Simulation summary

At the r2SCAN level, a (001) slab of Tb3CoNi in C2/m shows a work function Φ of 3.21 eV.

According to r2SCAN, LiTm3In4 in Im-3m has an enthalpy of formation of -0.51 eV per atom.